First-principles data

HSE06 gives Hf2NbC2 [#166] a theoretical energy band gap of 0.00 eV.

LDA gives AlB3P2As2 [#156] (-2% (0001) biaxial strain) a theoretical energy band gap of 0.00 eV.

HSE06 predicts that CaLaIrGa [#38] has a theoretical energy band gap of 0.00 eV.

r2SCAN+D3(BJ)-ATM gives Sc2PdAg [#71] a theoretical energy band gap of 0.00 eV.